Calculated properties

## tungsten impurity at the CSL Σ5 (210)[001] symmetric tilt boundary in fcc rhodium, most stable site, one solute atom per 0.81 nm²
DFT (r2SCAN) results
shortest W-Rh distance from the solute: 2.57 Å
Bader charge of the W solute: 1.18 e
Voronoi volume of the W solute: 13.6 Å³

## tungsten at the coincidence-lattice interface of rhodium (111) with the titanium-terminated (111) face of TiN, most stable site, one solute atom per 1.00 nm², matched at 16:13 surface cells, rotated by 13.9°, TiN strained by -0.4% and -0.4%
DFT (r2SCAN) results
remark: an idealized interface, with no sites tried inside the TiN
shortest W-Rh distance from the solute: 2.64 Å
Bader charge of the W solute: 1.15 e
Hirshfeld magnetic moment of the W solute: 0.00 μB
Voronoi volume of the W solute: 13.6 Å³